First-principles data

At the DFT-r2SCAN level, Mo at the Σ11 (113)[1-10] symmetric tilt grain boundary in fcc Rh (substituting for Rh, 2.78 solute atoms per nm²) (remark: the solute's site lies off the boundary plane) shows a nearest-neighbour Mo–Rh spacing (minimum) of 2.50 Å, a Mo solute Bader net charge of 1.09 e and a segregation-induced normal expansion of the grain boundary, relative to the undecorated boundary of 0.02 Å.